low-cristobalite SiO2(101) with 4.9 single silanol groups per square nanometre, reaction O-SiHMe(OEt)* + O3 → O-SiH(OEt)(OOOMe)* (oxidant's insertion; following O-H* + SiHMe(OEt)2 → O-SiHMe(OEt)* + EtOH; the grafted Si is bonded to one O of the surface), 1.63 nm² cell; HSE06-D3(BJ)//r²SCAN+rVV10 (remark: not checked against measurements; a lower path may exist; one determinant describes ozone poorly); barrier height referenced to the adsorbed state: 1.06 eV; apparent activation energy (TS relative to the separated reactants): 0.88 eV; activation energy of the reverse reaction: 3.71 eV; effective energy barrier (largest climb from any state to any later state on the path): 1.06 eV